DFT results

r2SCAN gives a Ga atom (bonded to 4 O at 1.81 to 1.87 Å) in amorphous InGaZnO_x (In/Ga/Zn molar ratio 1/1/2) (defect-free, quenched sample 1) (remark: such values missed their lab check; a learned potential made the glass) a nuclear quadrupole coupling constant C_Q of ⁷¹Ga of -10.3 MHz and a quadrupolar asymmetry of 0.74. LAK on r2SCAN geometries gives a Ga atom (bonded to 4 O; 2.78 Å from the defect) at an O vacancy holding two H (charge +2; as one H on metal and a hydroxyl; the missing O was bonded to 1 Ga and 2 Zn; nearest metals Ga at 1.8 Å, Zn at 2.5 Å, Zn at 2.8 Å, In at 3.1 Å and Ga at 3.7 Å) in InGaZnO4 (amorphous, low density, 4.75 g/cm³) (remark: such values missed their lab check; a learned potential made the glass; the sign means little, as η is near 1) a nuclear quadrupole coupling constant C_Q of ⁷¹Ga of -14.8 MHz. r2SCAN gives a Ga atom (bonded to 4 O and 1 H; to 5 O without the defect; 1.79 Å from the defect) at interstitial H (charge -1; as H on metal; nearest metals Zn at 1.6 Å, Ga at 1.8 Å, In at 3.1 Å, Ga at 3.2 Å and Ga at 3.2 Å) in amorphous InGaZnO_x (In/Ga/Zn molar ratio 1/2/1) (remark: such values missed their lab check; a learned potential made the glass; usually not the lowest form at this charge) a nuclear quadrupole coupling constant C_Q of ⁷¹Ga of -19.5 MHz and a quadrupolar asymmetry of 0.72. LAK on r2SCAN geometries gives a Ga atom (bonded to 4 O; 3.86 Å from the defect) at interstitial H (charge -1; as H on metal; nearest metals Ga at 1.5 Å, Ga at 2.3 Å, Ga at 3.0 Å, Ga at 3.4 Å and Ga at 3.5 Å) in amorphous form of Ga2O3 (remark: such values missed their lab check; a learned potential made the glass; usually not the lowest form at this charge; includes a lasting rearrangement of the glass) a nuclear quadrupole coupling constant C_Q of ⁷¹Ga of -12.9 MHz. r2SCAN gives a Ga atom (neighbours O at 1.80, 1.81, 1.93 and 1.99 Å; nearest metal Zn at 2.96 Å; 2.63 Å from the defect) at interstitial H (charge +1; as a hydroxyl; nearest metals In at 2.6 Å, Ga at 2.6 Å, In at 2.7 Å, Ga at 2.7 Å and Ga at 3.0 Å) in amorphous InGaZnO_x (In/Ga/Zn molar ratio 2/2/1) (remark: such values missed their lab check; a learned potential made the glass) a nuclear quadrupole coupling constant C_Q of ⁷¹Ga of -39.5 MHz and a quadrupolar asymmetry of 0.29. HSE06 on r2SCAN geometries gives a Ga atom (bonded to 4 O; 3.62 Å from the defect) at interstitial H (charge +1; as a hydroxyl; nearest metals In at 2.3 Å, In at 2.6 Å, Zn at 2.6 Å, In at 2.6 Å and In at 2.8 Å) in amorphous In-Ga-Zn oxide (In:Ga:Zn = 4:1:1) (remark: such values missed their lab check; a learned potential made the glass) a nuclear quadrupole coupling constant C_Q of ⁷¹Ga of 12.9 MHz. r2SCAN predicts that a Ga atom (bonded to 4 O; 3.65 Å from the defect) at an O vacancy (charge +2; the missing O was bonded to 1 In and 2 Ga; nearest metals Ga at 1.7 Å, Ga at 1.9 Å, In at 2.2 Å, In at 3.2 Å and Ga at 3.5 Å) in amorphous indium gallium oxide with an atomic In:Ga ratio of 1:2 (remark: such values missed their lab check; a learned potential made the glass) has a nuclear quadrupole coupling constant C_Q of ⁷¹Ga of -13.8 MHz and a quadrupolar asymmetry of 0.23. LAK on r2SCAN geometries predicts that a Ga atom (bonded to 4 O; 3.46 Å from the defect) at an O vacancy holding one H (charge +1; as H on metal; the missing O was bonded to 2 In and 2 Zn; nearest metals Zn at 1.8 Å, Zn at 2.0 Å, In at 2.3 Å, In at 2.6 Å and Ga at 3.4 Å) in amorphous InGaZnO_x (In/Ga/Zn molar ratio 2/1/1) (remark: such values missed their lab check; a learned potential made the glass) has a nuclear quadrupole coupling constant C_Q of ⁷¹Ga of 18.5 MHz. HSE06 on r2SCAN geometries gives a Ga atom (bonded to 4 O; 2.54 Å from the defect) at interstitial H (charge -1; as a hydroxyl; nearest metals Zn at 2.2 Å, Ga at 2.5 Å, Ga at 2.7 Å, In at 2.8 Å and Ga at 3.0 Å) in amorphous InGaZnO_x (In/Ga/Zn molar ratio 1/3/2) (remark: such values missed their lab check; a learned potential made the glass; it may ionize in a larger cell; metals trap two of the electrons, and in HSE06 such forms are almost never as stable as charge +1; includes a lasting rearrangement of the glass) a nuclear quadrupole coupling constant C_Q of ⁷¹Ga of -17.8 MHz.